Calculated properties

Calculations on the (11$\bar{2}$0) face of La$_{2}$LuScO$_{6}$ (P$\bar{6}$m2) (7.5 Å slab) with r²SCAN+D3(BJ)-ATM yield a specific surface energy of 1.2 J m-2.